Compound	Case	Functional	Remark	Initial-state contribution to the Ga 1s binding energy shift from the average over Ga atoms in the defect-free film [eV]	Ga 1s binding energy shift without final-state effects, relative to the same atom in the absence of the defect [eV]
amorphous form of InGaZnO₄	Ga atom (bonded to 4 O; 3.56 Å from the defect) at an O vacancy holding one H (charge -1; as H on metal; the missing O was bonded to 3 In and 1 Ga; nearest metals In at 2.1 Å, In at 2.3 Å, Ga at 2.4 Å, In at 2.6 Å and Ga at 3.7 Å)	DFT-r2SCAN	not checked against measurements; a learned potential made the glass; metals trap two of the electrons, and in HSE06 such forms are almost never as stable as charge +1; without the cell's charged background, about 0.2 eV higher per unit of positive charge; with the core hole its sign may differ	-0.11	-0.02